Simulation summary

Q: What does PET-OMAD-S (machine-learned potential) give for Al5NP4 (I-4)?
A: The atomic volume is 17.9 Å³ per atom.

Task: estimate the HSE06 result for Sr3Al2As3P (C2) (-2.4% [100] uniaxial strain).
Answer: calculated band gap 1.94 eV

Task: estimate the PBEsol+SOC result for the nickel cobalt sulfide NiCoS2 (R-3m).
Answer: mean density of states in a window of roughly ±0.2 eV centred on EF 0.842 states/eV per atom, maximum spin magnetic moment on a single atom 0.583 μB and largest orbital moment magnitude on any atom 0.122 μB

Q: What does PBEsol give for Zn5S3SeTe (Imm2)?
A: The me* is 0.13 m₀.

Task: estimate the PET-OMAD-S (machine-learned potential) result for the scandium platinum phosphide ScPtP (P-6m2).
Answer: bulk modulus B0 127 GPa

Q: What does PBEsol give for Zn4SSe2Te (Pmm2) (+3.6% [100]/[010] shear strain)?
A: The minimum optical phonon frequency ω_min at the Γ point (imaginary modes negative) is 49.61 cm⁻¹.

Q: What does r2SCAN give for the Bi-Pd-Rh compound Bi4PdRh (P2/m) (remark: doubtful: the cell and its end members may not have kept one structure)?
A: The ΔH_mix relative to Bi2Pd (I4/mmm) and Bi2Rh (I4/mmm) is -17.21 meV per atom.

Q: What does HSE06 give for Cd4Hg2Se4TeS (Cm)?
A: The atomic volume is 29.5 Å³ per atom.

Task: estimate the optB88-vdW result for the magnesium zinc sulfide Mg4ZnS5 (R3m).
Answer: atomic volume 22.9 Å³ per atom

Task: estimate the SevenNet-l3i5 (machine-learned potential) result for the cesium copper carbide CsCuC2 (P4/mmm).
Answer: c44 4.48 GPa and Poisson's ratio νH in the Hill approximation 0.272

Q: What does WC give for Ta2HfMoP4 (Pmm2)?
A: The mean density of states in a window of roughly ±0.2 eV centred on EF is 0.237 states/eV per atom.

Q: What does AM05 give for Zr2RuSi2 (Immm)?
A: The mean density of states in a window of roughly ±0.2 eV centred on EF is 0.565 states/eV per atom.

Q: What does r2SCAN+rVV10 give for the scandium germanide Sc2Ge (P4/nmm) (at the lattice parameters of Ti2Ge)?
A: The mean density of states in a window of roughly ±0.2 eV centred on EF is 0.536 states/eV per atom.

Task: estimate the LDA result for SnCd4S2Te3 (R3m).
Answer: calculated minimum direct band gap 0.238 eV

Q: What does HSE06 give for the Ca-Co-Au compound Ca2Co3Au (R-3m) (-1% (10-10) biaxial strain)?
A: The atomic volume is 18.3 Å³ per atom.

Task: estimate the optB88-vdW result for the Ti-Os compound Ti3Os (Immm).
Answer: E_form -0.44 eV atom⁻¹

Task: estimate the r2SCAN result for the lutetium zirconium nitride Lu2ZrN3 (P-3m1).
Answer: density ρ 10.48 g cm⁻³, mean nearest-neighbour distance 2.321 Å, lattice parameter along the a axis 3.300 Å, lattice parameter c 8.116 Å and mean distance d_avg of the 6 nearest atoms from the Lu site 2.354 Å

Q: What does N12 give for CoSnSb (F-43m)?
A: The c44 is 21.08 GPa, the Poisson's ratio νH in the Hill approximation is 0.365, the polycrystalline longitudinal sound velocity is 4.176 km/s, the transverse elastic wave velocity in the polycrystal is 1.927 km/s and the ΘD (elastic) is 241.5 K.

Q: What does r2SCAN give for Cs2Mg2Si2O7 (P-31m)?
A: The E_form is -2.62 eV atom⁻¹.

Q: What does MACE-MPA-0 (machine-learned potential) give for Ga2SbBi (I-42d)?
A: The E_form is -0.08 eV atom⁻¹.

Task: estimate the LDA result for K (Im-3m) (+2% biaxial strain in the (001) plane).
Answer: ρλ perpendicular to the c-axis 23.05 10⁻¹⁶ Ω m², ρλ product along [001] 23.03 10⁻¹⁶ Ω m², energy difference ΔE with respect to the unstrained lattice 1.325 meV per atom and average in-plane stress (tensile positive) 0.182 GPa

Task: estimate the r2SCAN result for NaLi2Se8S (Imm2).
Answer: E_form -0.44 eV atom⁻¹

Task: estimate the MACE-MPA-0 (machine-learned potential) result for the iron hafnium silicide Fe4HfSi3 (P4/mmm) (-2% (001) biaxial strain) (remark: without LO-TO splitting).
Answer: maximum zone-center phonon frequency (no LO-TO splitting) 355 cm⁻¹

Task: estimate the MS2 result for Ga4AlP2As3 (R3m) (+3% (0001) biaxial strain).
Answer: calculated band gap 1.01 eV